SnS, nanosheet, ε$_{biax}$ = +1.5% in plane by PET-OMat-S (machine-learned potential) → lowest ω$_{opt}$(Γ) (< 0 if imaginary) 53.37 cm-1
FePtPdNi (space group Pmmm) by SevenNet-l3i5 (machine-learned potential) → lowest ω$_{opt}$(Γ) (< 0 if imaginary) 64.69 cm-1
zinc-blende CuBr, -1% axial strain in the [111] direction by PET-OMAD-S (machine-learned potential) → lowest ω$_{opt}$(Γ) (< 0 if imaginary) 141.3 cm-1
rock-salt ZrN (space group Fm-3m, cubic), +0.75% axial strain in the [001] direction by rev-vdW-DF2 → lowest ω$_{opt}$(Γ) (< 0 if imaginary) 473.6 cm-1
MgCdNF (space group P3m1) by DFT (PBE) → lowest ω$_{opt}$(Γ) (< 0 if imaginary) 73.13 cm-1
Al4PAs3 (space group Cm) by DFT (PBE) → lowest ω$_{opt}$(Γ) (< 0 if imaginary) 77.24 cm-1, relative permittivity ε$_r$ (electronic contribution, averaged over directions) 9.176, zero-frequency electronic refractive index (directional average) 3.029
Hf$_2$Cr$_3$CN$_4$ (space group R-3m, rhombohedral) by SevenNet-l3i5 (machine-learned potential) → lowest ω$_{opt}$(Γ) (< 0 if imaginary) -222.6 cm-1
TaVS$_5$ (space group Cmmm, orthorhombic) by PET-MAD-S 1.6 (machine-learned potential) → lowest ω$_{opt}$(Γ) (< 0 if imaginary) -208.9 cm-1
NaLuSe$_2$ (space group R-3m, rhombohedral), fixed NaLuS$_2$ cell by DFT (PBE) → lowest ω$_{opt}$(Γ) (< 0 if imaginary) 125.0 cm-1
In$_2$B$_3$P$_5$ (space group Imm2, orthorhombic) by PET-OMAD-S (machine-learned potential) → lowest ω$_{opt}$(Γ) (< 0 if imaginary) 75.48 cm-1
BaMgTi$_2$O$_6$ (space group R3m, rhombohedral) by DFT (PBE) → lowest ω$_{opt}$(Γ) (< 0 if imaginary) -158.5 cm-1
TiAl (space group P-6m2), +3% biaxial strain in the (0001) plane by r2SCAN meta-GGA → lowest ω$_{opt}$(Γ) (< 0 if imaginary) 191.7 cm-1